We ran PBEsol+DMFT on Ti2Pt2GeSi in R3m, No. 160 and found that its maximum long-time d-shell magnetic moment in the paramagnetic phase is 0.026 μB and its maximum instantaneous local moment of a d shell is 1.576 μB.

When IrSbTe in Pca21 is calculated with r2SCAN, the volume per atom is 22.3 Å^3/atom.

When Ag2CdSnS3Se in Cm, No. 8 is calculated with PBEsol, the bulk elastic modulus is 59 GPa.

When BaCu2GeS3Se in P1, No. 1 is calculated with PBEsol, the volume per atom is 22.2 Å^3/atom.

When In5SnBiSb2Te in P1, No. 1 is calculated with r2SCAN, the theoretical density is 5.803 g cm⁻³, the average nearest-neighbor distance ⟨dNN⟩ is 2.834 Å, the a-axis lattice constant is 6.632 Å, the cell parameter along the b axis is 8.114 Å, the c is 8.123 Å and the average distance between Sb and its 4 nearest neighbours is 2.847 Å.

We ran r2SCAN on Y2ZnGeN4 in I-4, No. 82 (with the lattice vectors of Sc2ZnGeN4) and found that its calculated band-gap energy is 2.85 eV.

We ran PBEsol on Cs2SiCl4Br2 in I4/mmm, No. 139 and found that its static relative permittivity is 5.9.

When Ag2InGaTe4 in I-42m, No. 121 is calculated with HSE06, the volume per atom is 32.5 Å^3/atom.

We ran HISS on Cs2Cd2SnTe4 in C2/m, No. 12 and found that its calculated direct band gap is 2.004 eV.

We ran PBEsol on ScHf2N3 in Immm, No. 71 and found that its volume per atom is 11.3 Å^3/atom.

We ran r²SCAN+D3(BJ) on Sn3Pt2S8Se2 in P3m1, No. 156 (-0.5% [11-20] uniaxial strain) and found that its lowest zone-center optical phonon frequency (negative if imaginary) is 14.17 cm⁻¹.

When TiIrCoGe in I-4m2, No. 119 (+2% [001] uniaxial strain) is calculated with r²SCAN+rVV10, the total energy per atom referenced to zero strain is 4.194 meV atom⁻¹ and the tension-positive uniaxial stress is 5.145 GPa.

When V2Ru in P4/mmm, No. 123 is calculated with SevenNet-l3i5 (machine-learned potential), the Hill shear modulus is 46.56 GPa, the Young's modulus E in the Hill approximation is 131.1 GPa, the elastic tensor component C11 is 311.0 GPa, the elastic tensor component C12 is 204.5 GPa, the elastic tensor component C13 is 197.3 GPa and the elastic tensor component C33 is 302.3 GPa.

We ran r2SCAN on Na3H2At in I4/mmm, No. 139 and found that its calculated direct band gap is 4.181 eV.

When NaGaO2 in R-3m (+2% biaxial strain in the (0001) plane) is calculated with HSE06 (remark: without LO-TO splitting), the maximum zone-center phonon frequency (no LO-TO splitting) is 566 cm⁻¹.

We ran HSE06 on MgNa2SiSe4 in I-42m, No. 121 and found that its lowest zone-center optical phonon frequency (negative if imaginary) is 60.32 cm⁻¹.

We ran r²SCANh on FeScF6 in R-3, No. 148 and found that its calculated band-gap energy is 4.53 eV.

When MgCdTeS in Pm, No. 6 (sheared by +1.8% between the [001] and [010] axes) is calculated with HSE06 (remark: without LO-TO splitting), the maximum zone-center phonon frequency (no LO-TO splitting) is 331 cm⁻¹.

When In2CN2O2 in P63/mmc, No. 194 is calculated with SevenNet-l3i5 (machine-learned potential), the bulk elastic modulus is 108 GPa.

When Cu5Ge in R32, No. 155 is calculated with r²SCAN+D3(BJ)-ATM, the volume per atom is 11.9 Å^3/atom.

We ran LDA on La4SiGeS2 in I-4m2 (remark: doubtful: the average over energy may be far from the value at the Fermi level itself, and can even change the other way) and found that its DOS near EF (about ±0.2 eV) is 0.360 states/eV per atom.

When ordered FeAl1.5Ga0.5 in C2, No. 5 ((001) biaxial strain, ε = -0.5%) is calculated with CHGNet 0.3.0 (machine-learned potential), the volume per atom is 13.0 Å^3/atom.

We ran r²SCAN+D3(BJ) on In4AuSb5 in I-4, No. 82 and found that its volume per atom is 33.2 Å^3/atom.

When MgScCu3Ag in R3m, No. 160 is calculated with PBEsol, the longitudinal sound velocity vl (polycrystalline) is 5.145 km s⁻¹, the vt (polycrystal) is 2.745 km s⁻¹ and the Debye temperature from elastic constants is 368.4 K.

When CoIrSi4 in R-3m is calculated with HSE06, the ΔHf is -0.44 eV/atom.

When La2YInN in P4/mmm, No. 123 is calculated with rMS-RPBEl (remark: doubtful: it includes the strain energy of another functional's geometry), the enthalpy of mixing ΔH_mix from the Pm-3m end members La3InN and Y3InN is 31.25 meV atom⁻¹.

When ScCu4Ga in Cmmm is calculated with HSE06, the DOS near EF (about ±0.2 eV) is 0.405 states/eV per atom.

When KRbAl2Te4 in P2/m, No. 10 is calculated with r2SCAN (remark: without LO-TO splitting), the maximum zone-center phonon frequency (no LO-TO splitting) is 366 cm⁻¹.

When LaAg2Al2 in I4/mmm, No. 139 (pressurized to 3 GPa) is calculated with r2SCAN (remark: without LO-TO splitting), the maximum zone-center phonon frequency (no LO-TO splitting) is 357 cm⁻¹.

When Ba2LaTaO6 in C2/m, No. 12 is calculated with SCAN, the calculated band-gap energy is 4.09 eV.

When TiSe2Br2 in C2/m (on the lattice of ZrSe2Br2) is calculated with r²SCAN+D3(BJ), the calculated direct band gap is 0.959 eV.

We ran CAM-B3LYP+SOC on Al2In2AsSb3 in C2, No. 5 and found that its calculated band-gap energy is 3.18 eV.